Simulation summary

Within MGGAC, magnesium chromite (MgCr₂O₄) (space group #227) (remark: not the ground state) is found to have a net moment of 0.86 μB per atom.
the Mo-Ru-Co-Al compound MoRuCoAl (space group #47) was studied in DFT (r2SCAN), where its net moment equals 0.45 μB per atom.
lithium uranium selenide (Li₂USe₃) (space group #12) was studied in hybrid DFT (HSE06), where its net moment equals 0.33 μB per atom.
Within DFT (LDA), TlCdCrBr6 (space group P312) is found to have a net moment of 0.33 μB per atom.
Within DFT-PBEsol, the Fe-Al-Ga compound Fe₉Al₂Ga (space group #164) is found to have a net moment of 1.70 μB per atom.
the Ca-Mg-Mn-Ga compound CaMgMnGa₂ (space group #123) was studied in PBEsol+SOC, where its net moment equals 0.12 μB per atom.
the Co-Pt-Pd compound Co₂Pt₃Pd₂ (space group #12) (ferromagnetic configuration) was studied in vdW-DF-C09, where its net moment equals 0.76 μB per atom.
the Fe-Co-Ni compound FeCo₂Ni (space group #119) (-0.8% isotropic strain within the (001) plane) was studied in DFT-PBEsol, where its net moment equals 1.57 μB per atom.
cesium iridium fluoride (CsIrF₆) (space group #166) (-0.75% uniaxial deformation along [0001]) was studied in vdW-DF-C09, where its net moment equals 0.25 μB per atom.
Within WC, praseodymium oxyselenide (Pr₂O₂Se) (space group #164) is found to have a net moment of 0.80 μB per atom.
Within TASK, magnesium vanadium zirconium oxide (MgV₂ZrO₆) (space group #146) (ferromagnetic (101̄0) sheets with alternating magnetization) is found to have a net moment of 0.00 μB per atom.
Within vdW-DF-C09, the Ru-Rh-Co-Ni compound Ru₂RhCo₄Ni (space group #123) is found to have a net moment of 0.32 μB per atom.
the Mn-Nb compound Mn₂Nb₅ (space group #139) was studied in DFT (r2SCAN), where its net moment equals 0.79 μB per atom.
Within DFT (r2SCAN), LiYCr2O6 (space group Pmn21) is found to have a net moment of 0.40 μB per atom.
Within rev-vdW-DF2, MoMnTe4 (space group P-3m1) is found to have a net moment of 0.44 μB per atom.
Within DFT-PBEsol, L21 ZrCo₂Ga (+1% isotropic strain within the (001) plane) is found to have a net moment of 0.25 μB per atom.